crystal, space group, case, lab value, functional, remark, mean electron mass [electron masses]
cadmium(II) fluoride, -, "isolated sheet, +0.8% uniaxial strain along a shortest lattice vector", -, GGA-PBE, -, 0.55
w-BN, P63mc, +3% uniaxial strain along [0001], -, r²SCAN, -, 0.41
trigonal AlInGa₂O₆, "P3̄m1, no. 164", -, -, GGA-PBEsol, -, 0.24
NaLaTi2O6, P4/mmm, -, -, GGA-PBEsol, doubtful, 0.60
zinc-blende cuprous iodide, -, "+2% biaxial strain in the (111) plane, other dimensions held", unstrained CuI (F-43m): electron mass 0.33 m_e, RPBE+U, -, 0.20
trigonal LiAuCl₂, "P3m1, no. 156", -, -, GGA-PBEsol, -, 0.34
M'-type yttrium tantalate, -, "-2.25% biaxial strain in the (001) plane, other dimensions held", -, GGA-PBEsol, -, 1.70
rhombohedral sodium bismuth fluoride, "R3̄m, no. 166", -, -, r²SCAN, doubtful, 1.39
BiAlO3, R3m, -, -, GGA-PBEsol, -, 0.30
TlGaSeTe, Fmmm, -1% uniaxial strain along [100], -, GGA-PBE, -, 0.43
M'-type lutetium tantalate, -, "+1.5% uniaxial strain along [010], other dimensions held", -, AM05, -, 1.97
Hf₃S₄Se₂, -, isolated sheet, -, GGA-PBE, doubtful, 0.41